{"formula": "an O vacancy with added H near the interface of amorphous La2O3 on amorphous SiO2", "case": "6.1 Å into the amorphous La2O3 from interface 1", "xc": "TASK", "remark": "one site in one model; the passivant doesn't stay bonded at the defect; includes a wider rearrangement of the stack; its depth differs with its charge; the same calculation in HSE06 missed its lab check", "thermodynamic transition level ε(+3/+1) relative to the valence band maximum of amorphous La2O3 [eV]": 2.25}